Simulation summary

Formula, Symmetry, Functional, Result
PdPt2Cu9, P4/mmm, DFT (r2SCAN), main component V_zz of the EFG tensor at Pt -0.23 ×10²¹ V/m²; η_Q(Pt) 0.00
Al2Dy3, "P42/mnm, no. 136", DFT (r2SCAN), main component V_zz of the EFG tensor at Al 1.36 ×10²¹ V/m²; η_Q(Al) 0.67; abs(C_Q) for Al 4.84 MHz; highest nuclear quadrupole resonance frequency of aluminum 1.35 MHz
Ni2PdPt2, "C2/m, no. 12", DFT (r2SCAN), main component V_zz of the EFG tensor at Pt -1.61 ×10²¹ V/m²; η_Q(Pt) 0.51
AuMg3Rh2, "Cmmm, no. 65", DFT (r2SCAN), main component V_zz of the EFG tensor at Au 28.0 ×10²¹ V/m²; η_Q(Au) 0.10; abs(C_Q) for Au 370 MHz; highest nuclear quadrupole resonance frequency of gold 185 MHz